orthorhombic SrAg<sub>2</sub>SiSe<sub>4</sub> (I222)
functional: r2SCAN+rVV10
electron effective mass for density of states calculations: 0.23 mₑ
smallest principal value of the conduction-band effective mass tensor: 0.15 mₑ
m*<sub>e</sub> along the heaviest axis: 0.38 mₑ
vertical energy gap from the conduction band edge to the next band up: 1.65 eV
hole DOS mass: 0.37 mₑ
m<sub>h</sub>* along the lightest direction: 0.26 mₑ

orthorhombic AlAc<sub>3</sub>O<sub>6</sub> (Cmc2<sub>1</sub>)
functional: r2SCAN meta-GGA
electron effective mass for density of states calculations: 0.40 mₑ
smallest principal value of the conduction-band effective mass tensor: 0.38 mₑ
m*<sub>e</sub> along the heaviest axis: 0.43 mₑ
vertical energy gap from the conduction band edge to the next band up: 1.05 eV
hole DOS mass: 3.72 mₑ
m<sub>h</sub>* along the lightest direction: 2.65 mₑ

orthorhombic CaGeN<sub>2</sub> (Pna2<sub>1</sub>)
functional: r2SCAN meta-GGA
electron effective mass for density of states calculations: 0.33 mₑ
smallest principal value of the conduction-band effective mass tensor: 0.30 mₑ
m*<sub>e</sub> along the heaviest axis: 0.39 mₑ
vertical energy gap from the conduction band edge to the next band up: 1.06 eV
hole DOS mass: 9.52 mₑ
m<sub>h</sub>* along the lightest direction: 1.81 mₑ

chalcopyrite manganese silicon phosphide
functional: r2SCAN+rVV10
electron effective mass for density of states calculations: 1.35 mₑ
smallest principal value of the conduction-band effective mass tensor: 1.03 mₑ
m*<sub>e</sub> along the heaviest axis: 1.62 mₑ
vertical energy gap from the conduction band edge to the next band up: 0.16 eV
hole DOS mass: 4.03 mₑ
m<sub>h</sub>* along the lightest direction: 1.41 mₑ

trigonal WSn<sub>2</sub>O<sub>6</sub> (P3)
functional: r2SCAN+rVV10
electron effective mass for density of states calculations: 1.33 mₑ
smallest principal value of the conduction-band effective mass tensor: 0.74 mₑ
m*<sub>e</sub> along the heaviest axis: 4.77 mₑ
vertical energy gap from the conduction band edge to the next band up: 1.33 eV
hole DOS mass: 1.87 mₑ
m<sub>h</sub>* along the lightest direction: 0.72 mₑ

GaGeP (Pmn21)
functional: r2SCAN meta-GGA
electron effective mass for density of states calculations: 0.98 mₑ
smallest principal value of the conduction-band effective mass tensor: 0.22 mₑ
m*<sub>e</sub> along the heaviest axis: 0.28 mₑ
vertical energy gap from the conduction band edge to the next band up: 0.00 eV
hole DOS mass: 0.42 mₑ
m<sub>h</sub>* along the lightest direction: 0.08 mₑ

B1 calcium telluride
functional: r2SCAN meta-GGA
electron effective mass for density of states calculations: 0.97 mₑ
smallest principal value of the conduction-band effective mass tensor: 0.375 mₑ
m*<sub>e</sub> along the heaviest axis: 0.375 mₑ
vertical energy gap from the conduction band edge to the next band up: 2.10 eV
hole DOS mass: 1.161 mₑ
m<sub>h</sub>* along the lightest direction: 0.611 mₑ

trigonal Mo<sub>2</sub>B<sub>2</sub>TeSe<sub>5</sub> (P3m1)
functional: r2SCAN+D4
electron effective mass for density of states calculations: 1.62 mₑ
minimum CB to CB+1 separation ΔE<sub>min</sub> around the CBM: 0.16 eV
smallest principal value of the conduction-band effective mass tensor: 0.52 mₑ
vertical energy gap from the conduction band edge to the next band up: 0.16 eV
hole DOS mass: 1.34 mₑ
minimum splitting between the top two valence bands near the VBM: 0.00 eV